| compound | space group | case | experimental value | functional | remark | E_f [eV/atom] |
|---|---|---|---|---|---|---|
| bismuth indate | Pna2₁, #33 | - | - | WC | doubtful: it includes the strain energy of another functional's geometry | -1.42 |
| La₂CaO₂ | I4/mmm, #139 | - | - | HSE06 | doubtful: it includes the strain energy of another functional's geometry | -2.34 |
| CaSr₆Ba₂ | C2/m, #12 | - | - | optPBE-vdW | doubtful: it includes the strain energy of another functional's geometry | 0.02 |
| Ge₂Sb₄STe₇ | Pm, #6 | - | - | PET-OMat-S (machine-learned potential) | doubtful: it includes the strain energy of another functional's geometry | -0.10 |
| MnP-type NiSi | Pnma | - | formation enthalpy = -20.6 kcal/mol (298 K) | LDA | doubtful: it includes the strain energy of another functional's geometry | -0.59 |
| LaInAl | P-6m2 | - | - | PBEsol | - | -0.50 |
| Na₃Ca₃Sb₂Bi | P6̄2m, #189 | - | - | LDA | doubtful: it includes the strain energy of another functional's geometry | -0.82 |
| Ta₂FeInO₈ | Cm, #8 | - | - | OFR2 | doubtful: it includes the strain energy of another functional's geometry | -2.31 |
| AlLaSi₂ | P3̄m1, #164 | - | - | PET-MAD-S 1.6 (machine-learned potential) | - | -0.56 |
| Ta2Si3C5 | Cm | - | - | r2SCAN+rVV10 | doubtful: it includes the strain energy of another functional's geometry | -0.03 |
| RhCuRu₄Ti₆ | I4/mmm, #139 | - | - | PBEsol | - | -0.64 |
| K2NiCl5 | I4mm | - | - | SevenNet-l3i5+D3(BJ) (machine-learned potential) | - | -1.27 |
| NbW2Mo | F-43m | - | - | r2SCAN+SOC | - | -0.07 |
| GaSiO₃ | P3̄1m, #162 | - | - | HSE06 | - | -2.40 |
| La6RhCo | R-3 | - | - | BEEF-vdW | doubtful: it includes the strain energy of another functional's geometry | -0.22 |
| CdSnAsSb | R3m | - | - | r2SCAN+SOC | doubtful: it includes the strain energy of another functional's geometry | -0.12 |
| Sn₂Ti₃N₅ | C2/m, #12 | - | - | PBEsol | - | -0.74 |
| In₂Pt₈Ni₃Fe₃ | Fmm2, #42 | - | - | HSE06 | doubtful: it includes the strain energy of another functional's geometry | -0.52 |
| GaAl₃Ge₂O₁₀ | Pnn2, #34 | - | - | r²SCAN | - | -2.59 |
| Ti₂NbTe₆ | C2/m, #12 | two-dimensional crystal, 1 layer | - | SevenNet-0 (machine-learned potential) | doubtful: it includes the strain energy of another functional's geometry | -0.65 |
| IrV₈ | I4/mmm, #139 | - | - | HSE06 | doubtful: it includes the strain energy of another functional's geometry | -0.29 |
| WV | P4/nmm, #129 | - | - | MS-B86bl | doubtful: it includes the strain energy of another functional's geometry | -0.09 |
| Lu₃TeSe₂H₃ | R32, #155 | - | - | PBEsol | - | -1.29 |
| V₄Bi₂GaAlO₁₆ | P1, #1 | - | - | WC | doubtful: it includes the strain energy of another functional's geometry | -2.20 |